DFT results

## Mn substitutionals on Si sites at the (113) TB in C54 TiSi$_{2}$, 1.4 solutes/nm², a < b < c setting
r²SCAN results
remark: not checked against measurements
lowest segregation energy relative to the same kind of site in bulk TiSi$_{2}$ (negative if bound): -1.70 eV